DFT results

Q: What does HSE06 give for the complex formed by aluminum replacing zirconium and tungsten replacing hafnium in ordered Hf₀.₅Zr₀.₅O₂ (Pc) (polar orthorhombic phase, Hf and Zr in alternate (001) planes, charge -2, spin 3/2, about C1 symmetry, nucleus: W with 6 O at 2.08 to 2.24 Å, part of the defect and with the most spin) (remark: transition-metal guests' couplings missed their lab check; the orbital term is left out, and may be large; the isotropic part lacks core polarization; in a test radical the isotropic part was over 25% off the all-electron value)?
A: The anisotropic ¹⁸³W hyperfine coupling constant b (A∥ = a + 2b) is -2.45 MHz.

Task: estimate the rev-vdW-DF2 result for solid Cr(C10H15N)(CO)3 (C10H15N has SMILES CC(c1ccccc1)N(C)C) (molecular crystal, space group P212121, 4 formula units per primitive cell) (remark: this method missed its lab check on differences between like compounds).
Answer: ΔZPVE (solid → vapor) -4.1 kJ mol⁻¹

Q: What does HSE06 ΔSCF on r2SCAN geometries give for an O atom (of a hydroxyl; neighbours Zn at 2.05 Å (which has 5 O), In at 2.20 Å (6 O); H at 0.969 Å; 0.97 Å from the defect) at interstitial H (charge +1; as a hydroxyl; nearest metals Zn at 2.4 Å, In at 2.6 Å, In at 2.8 Å, In at 2.8 Å and In at 3.4 Å) in amorphous In-Zn oxide (In:Zn = 2:1) (remark: a learned potential made the glass; includes a lasting rearrangement of the glass; without the cell's charged background, about 0.2 eV higher per unit of positive charge)?
A: The O 1s BE shift vs. mean O BE of the defect-free film is 1.37 eV.

Q: What does PBEsol on HSE06 geometries give for germanium replacing yttrium in bixbyite yttrium oxide (charge 0, spin 1/2, on the Y site with 6 O at a mean 2.28 Å, about C3 symmetry, nucleus: Ge with 3 O at 1.89 Å, part of the defect and with the most spin) (remark: this charge is never the stable one)?
A: The e²qQ/h of ⁷³Ge is -2.04 MHz and the N↑ − N↓ in the atom's Voronoi cell is 0.413 electrons.

Q: What does r2SCAN give for F on O's site in theta-Al2O3 (C2/m) (on the O site with 3 Al neighbours at a mean 1.79 Å, net spin 0 μB at charge +1 and 1 μB at charge 0, in a metastable form at charge +1) (remark: one charge is never the lowest (negative U); such values missed their lab check)?
A: The ΔE_rel at q = +1, initial geometry q = 0 is 2.69 eV, the mean number of phonons emitted (Huang–Rhys factor) on relaxing in charge state +1 from the charge 0 geometry is 56, the effective harmonic phonon energy of the q = +1 potential energy curve in the +1/0 configuration coordinate diagram is 45 meV, the effective harmonic phonon energy of the q = 0 potential energy curve in the +1/0 configuration coordinate diagram is 53 meV and the PL FWHM (0 K, hole capture, initial charge 0) is 0.88 eV.

Q: What does HSE06 on r2SCAN geometries give for a Zn atom (bonded to 4 O at 1.94 to 2.00 Å) in amorphous indium-zinc oxide (1:5 In:Zn) (defect-free, quenched sample 5) (remark: such values missed their lab check; a learned potential made the glass)?
A: The C_Q(⁶⁷Zn) is 22.5 MHz.

Task: estimate the one-shot HSE06 on r2SCAN+rVV10 orbitals and geometries result for a free-standing (-111) film of 6 cation layers cut from monoclinic (P21/c) Hf0.5Zr0.5O2 (Hf and Zr in alternate planes, with 2 H2O taken up on each face, doped with 1 La for Hf and 1 interstitial H per 44 Å² cell, dopants in the outermost cation layer at the face with the higher vacuum level before doping) (remark: the same calculation in r2SCAN+rVV10 missed its lab check).
Answer: segregation energy E_seg relative to the centre of the film (negative if favourable) -1.578 eV per La

Q: What does HSE06 give for nitrogen substituting for oxygen near the interface of amorphous HfO₂ on amorphous InGaZn₄O₇ (1.9 Å into the amorphous InGaZn4O7 from interface 2, at a site bonded to 1 Ga + 1 In + 2 Zn) (remark: one site in one model; a metastable level; includes a wider rearrangement of the stack; not converged with the cell's size; this method missed its lab check; includes rebonding)?
A: The unrelaxed trap level (0 → -1, initial-state geometry) above the valence band top of amorphous InGaZn₄O₇ is 3.03 eV, the Franck-Condon shift in the final state of the 0 → -1 charge transition is 1.59 eV, the unrelaxed trap level (-1 → 0, initial-state geometry) above the valence band top of amorphous InGaZn₄O₇ is 0.31 eV, the Franck-Condon shift in the final state of the -1 → 0 charge transition is 1.12 eV and the mass-weighted distortion ΔQ (0/-1) is 8.0 amu^½ Å.

Q: What does HSE06 give for the complex formed by sulfur replacing oxygen and fluorine at an interstitial site in monoclinic hafnium oxide (in its lowest form at each charge) (remark: not checked against measurements)?
A: The V_rel (q = -1, E_F = VBM) is 8.2 Å³, the relaxation volume in charge state -1 with the Fermi level at the conduction band minimum is 8.2 Å³, the strain derivative of the defect formation energy, dE_f/dε, for biaxial tension in the (001) plane, q = -1, E_F at the VBM is -240 meV/% and the formation energy change per unit tensile strain under [100] uniaxial stress, q = -1, E_F at the valence band maximum is -53 meV/%.

Q: What does PW6B95-D3(BJ)//ωB97X-D3(BJ) give for the insertion channel of the gas-phase SiCl₂ + RhH(CO)₄ reaction leading to Rh(SiHCl₂)(CO)₄ (remark: the same calculation in ωB97M-V missed its lab check on activation energies)?
A: The 298 K activation enthalpy for the singlet channel measured from the separated-reactant asymptote is 47.9 kJ mol⁻¹.

Task: estimate the BEEF-vdW on rev-vdW-DF2 geometries result for an ordered monolayer of the thiol C6HF5S (R-SH → RS* + ½ H2, R = pentafluorophenyl) on bare RuAl(110) surface (3.99 molecules per nm², 2 per cell) (remark: this kind of calculation missed its lab check; r2SCAN+rVV10's magnetism here may be an artefact; such changes were mostly too negative; a packing with broken molecules is lower, so the layer may not last).
Answer: work function shift ΔΦ on coating 0.50 eV

Task: estimate the ωB97M-V//ωB97X-D3(BJ) result for the vapor-phase conversion of RuH₂(PF₃)₃ into RuH₃I(PF₃)₃ via HI oxidative addition (remark: this method missed its lab check on transition metals' reaction enthalpies; a species has a lower, rearranged form).
Answer: ΔH_rxn at 298 K -95.3 kJ mol⁻¹, ΔG_rxn (100 °C, 1 bar) -31.5 kJ mol⁻¹, ΔG_rxn (200 °C, 1 bar) -13.8 kJ mol⁻¹, ΔG_rxn (300 °C, 1 bar) 4.0 kJ mol⁻¹ and ΔG_rxn (400 °C, 1 bar) 21.7 kJ mol⁻¹

Task: estimate the PBEsol result for the band of the symmetric Si-C stretch of CH3 bonded to Si (one mode per cell) at the reacting site after the step SiMe3(NMe2) → SiMe3* + NMe2* on bare β-Si3N4(0001) (1.5 nm² cell) (remark: the product may have lower forms).
Answer: mean bond length ⟨r⟩ of the stretching bonds 1.867 Å

Q: What does RPBE//rev-vdW-DF2 give for (CH₃)₂NNH₂* → N(CH₃)₂* + NH₂* on the Ru(0001) surface with 1.3 PhEt nm⁻² preadsorbed (1.59 nm² cell, PhEt: ethylbenzene) (remark: the clean surface's cell may differ in width)?
A: The TS energy shift, covered minus clean surface, gas-referenced is 0.60 eV.

Q: What does r2SCAN give for an In atom (bonded to 6 O; 3.67 Å from the defect) at an O vacancy (charge +2; the missing O was bonded to 3 In; nearest metals In at 2.3 Å, In at 2.5 Å, In at 3.2 Å, In at 3.6 Å and In at 3.7 Å) in amorphous indium-zinc oxide (5:1 In:Zn) (remark: not checked against measurements; a learned potential made the glass; includes a lasting rearrangement of the glass; without the cell's charged background, about 0.2 eV higher per unit of positive charge; with the core hole its sign may differ)?
A: The initial-state ΔBE(In 1s) vs. the In mean in the defect-free film is 0.24 eV and the initial-state In 1s core-level binding energy shift relative to the same atom in the defect-free structure is -0.03 eV.

Q: What does HSE06 ΔSCF on r2SCAN+rVV10 geometries give for a surface O atom (bonded to H and Si, and to Al of the adsorbate; donating an H bond to O; 0.1 Å below the adsorbate-free surface's top heavy atom) beside the adsorbed product of the step O-AlMe2* + N2H4 → O-AlMe(NHNH2)* + CH4 (earlier: AlMe3 monomer binds at O-H and loses Me as CH4) on α-cristobalite SiO₂ (101) with silanol number α_OH = 4.9 nm⁻² (single silanols) (coverage 0.61 per nm²) (remark: its lab check passed, but had no case like this; the product may have lower forms)?
A: The O 1s binding energy (referenced to the vacuum level of the adsorbate-free surface, calibrated to one measured line) is 539.41 eV and the O 1s binding energy shift relative to the substrate peak is 1.45 eV.